Relaxed structures from a DFT study of S on P's site at the P core of the Lomer edge dislocation in InP (F-43m)

They can include metastable forms and reference structures, such as a clean host or a free molecule. Learned potentials proposed many of the starting structures, and made any amorphous part.

The defect in the dipole's cell (In280P279S, charge +1), relaxed in r2SCAN:
560
Lattice="20.6708 -20.9767 -2.0937 20.6722 20.9767 2.0832 0 0 16.707" pbc="T T T"
In 20.727 -18.787 -0.005
S 18.707 -17.185 -0.005
P 22.836 -17.248 -0.006
In 25.402 -12.802 -0.007
In 21.268 -12.749 -0.006
In 17.211 -12.624 -0.004
In 13.129 -12.444 -0.004
P 23.356 -11.256 -0.006
P 27.556 -11.348 -0.007
P 19.286 -11.191 -0.005
P 11.021 -11.095 -0.003
P 15.229 -11.094 -0.004
In 8.949 -6.915 -0.002
In 13.092 -6.914 -0.003
In 17.188 -6.828 -0.004
In 21.201 -6.735 -0.006
In 25.356 -6.733 -0.007
In 29.578 -6.655 -0.008
In 33.8 -6.657 -0.009
P 11.02 -5.535 -0.003
P 6.93 -5.432 -0.002
P 15.11 -5.434 -0.003
P 19.126 -5.226 -0.005
P 23.238 -5.223 -0.006
P 27.415 -5.175 -0.007
P 35.97 -5.18 -0.01
P 31.69 -5.064 -0.009
In 9.653 -1.224 -0.003
In 12.392 -1.225 -0.003
In 1.565 -0.756 0.005
In 5.726 -0.845 0
In 16.32 -0.847 -0.005
In 20.476 -0.766 -0.005
In 38.705 -0.759 -0.01
In 24.685 -0.734 -0.007
In 34.385 -0.67 -0.012
In 28.963 -0.647 -0.008
P 20.211 -20.187 2.082
In 23.143 -15.788 2.093
P 25.286 -14.312 2.081
P 21.138 -14.239 2.077
P 17.113 -14.085 2.069
In 23.366 -9.752 2.084
In 27.549 -9.798 2.081
In 11.019 -9.689 2.085
In 15.217 -9.688 2.086
In 19.298 -9.744 2.088
P 8.92 -8.322 2.086
P 13.12 -8.323 2.085
P 17.271 -8.252 2.084
P 25.454 -8.254 2.082
P 21.317 -8.216 2.083
P 29.621 -8.208 2.081
In 11.021 -4.126 2.086
In 7.064 -4.015 2.086
In 14.979 -4.015 2.085
In 18.897 -3.763 2.084
In 23.014 -3.737 2.083
In 27.257 -3.662 2.081
In 36.118 -3.675 2.079
In 31.675 -3.52 2.08
P 9.07 -2.575 2.085
P 12.971 -2.577 2.086
P 5.254 -2.276 2.087
P 16.788 -2.28 2.084
P 20.881 -2.22 2.083
P 25.046 -2.206 2.082
P 38.338 -2.217 2.079
P 29.36 -2.115 2.081
P 34.013 -2.129 2.08
In 8.501 2.006 2.087
In 13.541 2.005 2.085
In 4.201 2.179 2.088
In 17.833 2.18 2.083
In 22.014 2.213 2.083
In 37.153 2.165 2.078
In 26.107 2.252 2.082
In 29.924 2.762 2.08
In 33.476 2.758 2.08
P 11.018 3.207 2.085
P 6.445 3.61 2.087
P 15.585 3.61 2.084
P 19.857 3.716 2.083
P 23.99 3.765 2.082
P 27.816 4.072 2.081
P 35.594 4.087 2.079
P 31.708 4.475 2.08
In 8.947 8.008 2.086
In 13.101 8.007 2.085
In 17.321 8.17 2.084
In 21.455 8.201 2.083
In 25.508 8.33 2.081
In 29.582 8.531 2.081
P 11.023 9.605 2.085
P 15.162 9.627 2.084
P 19.369 9.712 2.083
P 23.433 9.774 2.082
P 27.482 9.88 2.081
In 25.525 14.148 2.082
In 17.36 14.235 2.084
In 21.517 14.233 2.083
P 19.479 15.75 2.083
P 23.587 15.754 2.084
In 19.03 -15.683 2.161
In 20.727 -18.763 4.184
P 22.872 -17.259 4.176
P 18.739 -17.223 4.169
In 21.269 -12.763 4.183
In 25.401 -12.803 4.172
In 17.21 -12.645 4.174
In 13.128 -12.445 4.175
P 23.353 -11.261 4.17
P 27.556 -11.349 4.169
P 19.284 -11.203 4.17
P 11.02 -11.095 4.173
P 15.234 -11.103 4.169
In 8.949 -6.915 4.174
In 13.092 -6.915 4.174
In 17.188 -6.829 4.174
In 21.201 -6.736 4.173
In 25.356 -6.734 4.171
In 29.578 -6.655 4.169
In 33.8 -6.657 4.169
P 11.02 -5.536 4.174
P 6.93 -5.432 4.174
P 15.11 -5.434 4.173
P 19.126 -5.227 4.172
P 23.238 -5.224 4.171
P 27.414 -5.175 4.169
P 35.97 -5.18 4.169
P 31.69 -5.065 4.17
In 9.653 -1.225 4.174
In 12.392 -1.226 4.174
In 1.565 -0.756 4.17
In 5.726 -0.845 4.174
In 16.32 -0.847 4.173
In 20.476 -0.766 4.172
In 38.703 -0.758 4.167
In 24.685 -0.734 4.171
In 34.386 -0.669 4.172
In 28.964 -0.647 4.169
P 7.934 0.619 4.176
P 14.109 0.616 4.173
P 3.75 0.741 4.178
P 18.291 0.736 4.172
P 22.485 0.768 4.171
P 26.701 0.829 4.171
P 36.683 0.8 4.197
P 30.581 1.377 4.168
P 32.814 1.378 4.17
In 11.025 4.801 4.173
In 6.66 5.1 4.175
In 15.392 5.101 4.173
In 19.593 5.19 4.172
In 23.714 5.232 4.171
In 27.696 5.507 4.17
In 35.684 5.506 4.187
In 31.692 5.828 4.172
P 8.921 6.442 4.174
P 13.124 6.442 4.173
P 17.436 6.663 4.172
P 21.606 6.725 4.171
P 25.598 6.895 4.17
P 29.589 7.136 4.169
P 33.8 7.137 4.168
In 11.022 11.166 4.174
In 15.168 11.175 4.173
In 19.354 11.213 4.172
In 23.42 11.221 4.17
In 27.495 11.285 4.17
P 17.264 12.718 4.173
P 25.441 12.726 4.17
P 13.094 12.768 4.173
P 21.401 12.757 4.171
In 19.704 17.229 4.172
In 23.818 17.217 4.171
P 21.829 18.763 4.171
P 20.236 -20.208 6.262
In 23.136 -15.78 6.265
In 19.008 -15.736 6.265
P 21.117 -14.251 6.26
P 25.288 -14.311 6.259
P 17.119 -14.084 6.26
In 19.296 -9.752 6.261
In 23.365 -9.756 6.26
In 27.549 -9.798 6.258
In 11.02 -9.689 6.262
In 15.219 -9.695 6.26
P 8.92 -8.323 6.262
P 13.123 -8.327 6.26
P 17.272 -8.256 6.26
P 25.453 -8.256 6.258
P 21.315 -8.22 6.259
P 29.622 -8.208 6.258
In 11.021 -4.128 6.263
In 7.064 -4.015 6.262
In 14.98 -4.017 6.262
In 18.897 -3.763 6.261
In 23.014 -3.737 6.26
In 27.258 -3.662 6.258
In 36.123 -3.669 6.256
In 31.68 -3.517 6.259
P 9.071 -2.576 6.262
P 12.972 -2.578 6.262
P 5.255 -2.275 6.263
P 16.788 -2.28 6.261
P 20.881 -2.221 6.26
P 25.046 -2.206 6.259
P 38.343 -2.212 6.259
P 29.361 -2.115 6.258
P 34.017 -2.126 6.263
In 8.514 2.007 6.264
In 13.543 2.006 6.262
In 4.227 2.179 6.268
In 17.833 2.18 6.26
In 22.012 2.213 6.259
In 26.102 2.251 6.259
In 37.279 2.251 6.268
In 29.916 2.759 6.258
In 33.466 2.756 6.264
P 11.024 3.208 6.262
P 6.465 3.611 6.264
P 15.586 3.61 6.261
P 19.856 3.716 6.26
P 23.987 3.766 6.259
P 27.81 4.071 6.258
P 35.576 4.069 6.265
P 31.695 4.473 6.259
In 8.947 8.008 6.262
In 13.102 8.007 6.262
In 17.321 8.171 6.261
In 21.455 8.201 6.259
In 25.507 8.33 6.258
In 29.582 8.531 6.258
P 11.023 9.605 6.262
P 15.162 9.627 6.261
P 19.369 9.713 6.26
P 23.432 9.774 6.258
P 27.482 9.88 6.258
In 25.525 14.148 6.258
In 17.36 14.235 6.261
In 21.517 14.233 6.26
P 19.479 15.75 6.261
P 23.587 15.754 6.258
In 20.716 -18.76 8.348
P 22.869 -17.26 8.347
P 18.735 -17.212 8.349
In 21.266 -12.769 8.348
In 25.402 -12.8 8.347
In 17.209 -12.644 8.349
P 23.351 -11.262 8.347
P 27.558 -11.348 8.346
P 19.284 -11.203 8.349
P 15.232 -11.101 8.349
In 13.094 -6.919 8.35
In 17.188 -6.832 8.349
In 21.2 -6.739 8.348
In 25.356 -6.735 8.346
In 29.579 -6.654 8.346
In 33.803 -6.655 8.345
P 15.111 -5.436 8.35
P 19.126 -5.229 8.348
P 23.237 -5.226 8.347
P 27.415 -5.175 8.346
P 35.972 -5.178 8.345
P 31.691 -5.064 8.347
In 16.32 -0.847 8.349
In 20.475 -0.766 8.348
In 24.683 -0.734 8.347
In 34.413 -0.651 8.346
In 38.707 -0.738 8.345
In 28.961 -0.648 8.346
P 14.11 0.616 8.35
P 18.291 0.736 8.348
P 22.484 0.768 8.348
P 26.699 0.828 8.347
P 36.691 0.824 8.347
P 30.576 1.375 8.346
P 32.809 1.374 8.348
In 15.393 5.102 8.35
In 19.592 5.191 8.348
In 23.713 5.232 8.348
In 27.694 5.507 8.346
In 31.689 5.829 8.347
P 17.436 6.664 8.349
P 21.605 6.726 8.348
P 25.597 6.896 8.347
P 29.586 7.138 8.346
P 33.796 7.137 8.346
In 19.354 11.214 8.349
In 23.42 11.221 8.347
In 27.495 11.285 8.346
P 17.265 12.719 8.35
P 25.441 12.726 8.346
P 21.402 12.757 8.348
In 19.706 17.233 8.349
In 23.818 17.221 8.343
P 21.83 18.77 8.342
In 13.127 -12.443 8.35
P 11.019 -11.094 8.351
In 8.95 -6.916 8.351
P 11.022 -5.538 8.35
P 6.931 -5.432 8.35
In 9.656 -1.226 8.35
In 12.394 -1.227 8.351
In 1.578 -0.765 8.354
In 5.734 -0.847 8.353
P 7.94 0.619 8.352
P 3.76 0.737 8.354
In 11.027 4.802 8.351
In 6.662 5.103 8.353
In 35.687 5.512 8.351
P 8.924 6.444 8.351
P 13.126 6.442 8.35
In 11.022 11.167 8.351
In 15.168 11.176 8.35
P 13.094 12.769 8.351
P 20.236 -20.207 10.435
In 23.136 -15.78 10.43
In 19.008 -15.736 10.432
P 21.117 -14.251 10.436
P 25.287 -14.311 10.434
P 17.118 -14.083 10.44
In 19.296 -9.752 10.436
In 23.365 -9.756 10.434
In 27.549 -9.798 10.435
In 11.019 -9.689 10.439
In 15.219 -9.695 10.439
P 8.919 -8.322 10.44
P 13.123 -8.327 10.44
P 17.272 -8.255 10.438
P 25.453 -8.255 10.435
P 21.315 -8.22 10.437
P 29.622 -8.208 10.434
In 11.023 -4.128 10.438
In 7.066 -4.016 10.439
In 14.981 -4.017 10.438
In 18.897 -3.764 10.436
In 23.014 -3.737 10.435
In 27.259 -3.662 10.434
In 36.126 -3.666 10.433
In 31.685 -3.512 10.434
P 9.073 -2.576 10.438
P 12.973 -2.579 10.439
P 5.258 -2.277 10.44
P 16.789 -2.28 10.437
P 20.881 -2.221 10.436
P 25.046 -2.206 10.435
P 38.344 -2.208 10.432
P 29.362 -2.115 10.434
P 34.023 -2.12 10.433
In 8.515 2.007 10.44
In 13.543 2.006 10.438
In 4.225 2.182 10.441
In 17.833 2.18 10.437
In 22.011 2.213 10.436
In 26.101 2.251 10.435
In 37.287 2.251 10.432
In 29.915 2.759 10.434
In 33.468 2.759 10.434
P 11.025 3.208 10.439
P 6.466 3.611 10.44
P 15.587 3.61 10.438
P 19.855 3.716 10.437
P 23.986 3.766 10.436
P 27.809 4.071 10.435
P 35.578 4.068 10.433
P 31.693 4.472 10.434
In 8.948 8.009 10.44
In 13.103 8.008 10.439
In 17.321 8.171 10.438
In 21.454 8.201 10.436
In 25.507 8.33 10.435
In 29.58 8.532 10.434
P 11.024 9.606 10.439
P 15.163 9.628 10.438
P 19.37 9.713 10.438
P 23.432 9.775 10.436
P 27.481 9.882 10.435
In 25.525 14.149 10.433
In 17.361 14.237 10.438
In 21.519 14.235 10.436
P 19.481 15.751 10.437
P 23.588 15.757 10.432
In 20.728 -18.763 12.513
P 22.872 -17.259 12.518
P 18.739 -17.223 12.528
In 21.269 -12.762 12.513
In 25.401 -12.802 12.522
In 17.21 -12.644 12.525
In 13.128 -12.445 12.525
P 23.353 -11.26 12.524
P 27.556 -11.349 12.523
P 19.284 -11.203 12.528
P 11.02 -11.095 12.528
P 15.233 -11.102 12.53
In 8.949 -6.915 12.529
In 13.092 -6.915 12.526
In 17.188 -6.829 12.525
In 21.201 -6.736 12.523
In 25.357 -6.733 12.522
In 29.579 -6.654 12.522
In 33.803 -6.655 12.522
P 11.021 -5.536 12.528
P 6.931 -5.431 12.529
P 15.11 -5.434 12.527
P 19.126 -5.227 12.525
P 23.238 -5.224 12.524
P 27.415 -5.175 12.523
P 35.972 -5.177 12.52
P 31.691 -5.063 12.521
In 9.656 -1.226 12.526
In 12.394 -1.227 12.527
In 1.578 -0.765 12.528
In 5.733 -0.847 12.528
In 16.321 -0.847 12.525
In 20.475 -0.766 12.525
In 24.683 -0.735 12.523
In 34.413 -0.651 12.52
In 38.707 -0.738 12.519
In 28.961 -0.648 12.522
P 7.94 0.619 12.528
P 14.11 0.616 12.526
P 3.76 0.738 12.528
P 18.291 0.736 12.525
P 22.484 0.767 12.524
P 26.699 0.828 12.523
P 36.692 0.824 12.517
P 30.576 1.375 12.522
P 32.809 1.374 12.519
In 11.027 4.803 12.527
In 6.662 5.103 12.528
In 15.393 5.101 12.526
In 19.593 5.191 12.525
In 23.713 5.232 12.524
In 27.694 5.507 12.523
In 35.687 5.512 12.514
In 31.689 5.829 12.521
P 8.924 6.443 12.528
P 13.126 6.442 12.527
P 17.436 6.664 12.526
P 21.605 6.726 12.525
P 25.597 6.896 12.523
P 29.586 7.137 12.523
P 33.796 7.137 12.521
In 11.023 11.167 12.528
In 15.169 11.177 12.527
In 19.355 11.215 12.526
In 23.421 11.222 12.524
In 27.494 11.287 12.524
P 17.266 12.72 12.526
P 25.44 12.729 12.524
P 13.095 12.769 12.527
P 21.403 12.758 12.525
In 19.706 17.236 12.525
In 23.823 17.214 12.524
P 21.837 18.759 12.524
In 19.029 -15.683 14.535
P 20.212 -20.187 14.615
In 23.142 -15.787 14.601
P 25.286 -14.312 14.612
P 21.137 -14.239 14.618
P 17.113 -14.084 14.63
In 23.366 -9.752 14.611
In 27.549 -9.798 14.611
In 11.019 -9.689 14.616
In 15.217 -9.688 14.613
In 19.298 -9.744 14.61
P 8.92 -8.322 14.617
P 13.12 -8.323 14.615
P 17.271 -8.251 14.614
P 25.454 -8.254 14.611
P 21.317 -8.216 14.613
P 29.622 -8.208 14.61
In 11.021 -4.127 14.616
In 7.064 -4.014 14.617
In 14.98 -4.016 14.615
In 18.897 -3.763 14.613
In 23.014 -3.737 14.612
In 27.258 -3.662 14.611
In 36.123 -3.67 14.61
In 31.68 -3.517 14.609
P 9.071 -2.574 14.616
P 12.971 -2.577 14.616
P 5.255 -2.274 14.618
P 16.789 -2.28 14.614
P 20.881 -2.22 14.613
P 25.046 -2.206 14.612
P 38.343 -2.212 14.604
P 29.361 -2.115 14.611
P 34.017 -2.126 14.603
In 8.514 2.007 14.616
In 13.543 2.005 14.615
In 4.227 2.179 14.614
In 17.834 2.18 14.613
In 22.012 2.213 14.613
In 26.102 2.251 14.612
In 37.279 2.251 14.596
In 29.916 2.759 14.61
In 33.466 2.756 14.603
P 11.024 3.207 14.616
P 6.465 3.611 14.616
P 15.586 3.61 14.615
P 19.856 3.716 14.613
P 23.987 3.766 14.613
P 27.81 4.071 14.611
P 35.576 4.069 14.601
P 31.695 4.472 14.609
In 8.947 8.008 14.616
In 13.102 8.007 14.616
In 17.321 8.171 14.614
In 21.455 8.201 14.613
In 25.507 8.33 14.612
In 29.581 8.531 14.611
P 11.023 9.605 14.616
P 15.162 9.627 14.615
P 19.37 9.713 14.614
P 23.433 9.775 14.612
P 27.481 9.881 14.612
In 25.525 14.149 14.614
In 17.361 14.237 14.615
In 21.518 14.235 14.614
P 19.48 15.751 14.613
P 23.587 15.757 14.616
P 7.934 0.619 16.704
P 14.109 0.616 16.703
P 3.75 0.741 16.705
P 18.291 0.736 16.702
P 22.485 0.768 16.701
P 26.701 0.828 16.7
P 36.684 0.799 16.666
P 30.581 1.377 16.7
P 32.814 1.378 16.697
In 11.024 4.802 16.704
In 6.66 5.1 16.705
In 15.392 5.101 16.703
In 19.593 5.19 16.702
In 23.714 5.232 16.701
In 27.696 5.507 16.699
In 35.683 5.507 16.679
In 31.691 5.829 16.696
P 8.921 6.442 16.705
P 13.124 6.441 16.704
P 17.436 6.663 16.703
P 21.606 6.725 16.701
P 25.598 6.895 16.7
P 29.588 7.137 16.7
P 33.799 7.137 16.698
In 11.022 11.167 16.704
In 15.168 11.176 16.703
In 19.354 11.214 16.702
In 23.42 11.221 16.701
In 27.495 11.286 16.7
P 17.265 12.719 16.702
P 25.441 12.726 16.701
P 13.094 12.768 16.703
P 21.402 12.757 16.701
In 19.706 17.233 16.701
In 23.817 17.221 16.706
P 21.83 18.77 16.707
